Calculated properties

When monoclinic Ag3PuF8 (space group C2/m, no. 12) is calculated with r²SCAN+U, the volume per atom is 14.4 Å³/atom.
We ran r²SCAN+rVV10 on Rb2LiYCl6 (space group Fm-3m) and found that its formation energy relative to the convex hull is 2 meV per atom, its cohesive energy is 4.03 eV/atom and its volumetric mass density is 2.96 g/cm³.